Simulation summary

Calculations on Ca2CdSeO6 [R-3] with B3LYP yield a calculated smallest direct gap of 3.719 eV. Calculations on Ba₂LaRuO₆ [P1̄] (+0.5% equibiaxial strain in (100)) with r2SCAN (remark: not the ground state; without LO-TO splitting) yield a top optical phonon of 735 cm⁻¹.